unpassivated, adsorbate-free Ge(001) surface, 2×1, neutral N atom on Ge's site, 1.28 nm² cell | rev-vdW-DF2//r2SCAN+rVV10 (remark: r2SCAN+rVV10 missed its lab check; includes a rearrangement of the surface) | E(layer 3, between dimer rows) − E(layer 9): 0.19 eV